Simulation summary

Zr2TiGeO8 (space group Cmmm), N substituting for O (next to 1 Ge and 2 Zr), 1 in 32; HSE; energy of substitution 5.11 eV
rhombohedral As3Ga7P3Sb (space group R3m), Ga-site Sn (site 5 of 7), site fraction 1/21; MACE-MPA-0 (machine-learned potential); energy of substitution 0.93 eV
Zr5Sb3Se (space group P63/mcm), N substituting for Se, 1 in 4; r2SCAN+rVV10+SOC (remark: doubtful: it includes the strain energy of another functional's geometry); energy of substitution -0.96 eV
tetragonal GaGeMn (space group P4/nmm), Ga-site Sn, site fraction 1/8; HSE; energy of substitution 0.56 eV